Simulation summary

According to PBEsol ΔSCF on r2SCAN+rVV10 geometries, a surface Cu atom (bonded to H and 8 Cu; level with the adsorbate-free surface's top heavy atom; one of 4 alike) beside the adsorbed product of the step NH3 → NH2* + H* (NH3 dissociates at a bond to H) on adsorbate-free Cu(100) (surface coverage 0.99 nm⁻²) (remark: the product may have lower forms) has an EB(Cu 2p3/2) (EF = 0, calibrated to one experimental line) of 932.61 eV and a Cu 2p3/2 BE shift from the substrate signal of -0.20 eV.